Computed values

r2SCAN+rVV10 predicts that C16H14ClNO4 [P-1] has an average Bader volume of C of 9.1 Å³, an average Bader volume of H of 6.4 Å³, an average Bader volume of O of 17.5 Å³, an average Bader volume of N of 10.9 Å³ and an average Bader volume of Cl of 27.4 Å³.

r2SCAN+rVV10 predicts that orthorhombic As1 Ba2 P1 Si1 [Pmmn] has an average QTAIM charge of Ba of 1.29 e, an average QTAIM charge of Si of 0.26 e, an average QTAIM charge of As of -1.50 e and an average QTAIM charge of P of -1.34 e.